Simulation summary

Crystal	Case	Method	Remark	Result
an isolated pair of neutral B and As atoms	lowest electronic state found, relative to the separate atoms	scalar-relativistic r²SCAN	not checked against measurements	E_int at R = 0.35 Å 971.5 eV; E_int at R = 0.4 Å 698.7 eV; E_int at R = 0.45 Å 501.9 eV; E_int at R = 0.5 Å 364.1 eV; E_int at R = 0.6 Å 201.2 eV; E_int at R = 0.7 Å 118.7 eV
an isolated pair of neutral K and Lu atoms	lowest electronic state found, relative to the separate atoms	scalar-relativistic CCSD(T)	not checked against measurements	E_int at R = 1.6 Å 16.72 eV; E_int at R = 1.8 Å 8.935 eV; E_int at R = 2 Å 4.916 eV; E_int at R = 2.2 Å 2.790 eV; E_int at R = 2.4 Å 1.620 eV; E_int at R = 2.6 Å 0.932 eV
an isolated pair of neutral Rb and Te atoms	lowest electronic state found, relative to the separate atoms	scalar-relativistic LDA	not checked against measurements	E_int at R = 2.2 Å 1.147 eV; E_int at R = 2.4 Å -0.797 eV; E_int at R = 2.6 Å -1.771 eV
isolated system of one neutral sulfur atom and one neutral silver atom	lowest electronic state found, relative to the separated-atom limit	scalar-relativistic MP2	not checked against measurements	E_int at R = 1.2 Å 41.15 eV; E_int at R = 1.3 Å 25.58 eV; E_int at R = 1.4 Å 15.49 eV; E_int at R = 1.5 Å 8.917 eV; E_int at R = 1.6 Å 4.609 eV; E_int at R = 1.8 Å 0.044 eV